We ran HSE06 hybrid DFT on the (11-20) surface plane of trigonal Zn2LaAs2 (space group P-3m1) (8.5 Å thick) and found that its calculated energy band gap is 0.00 eV.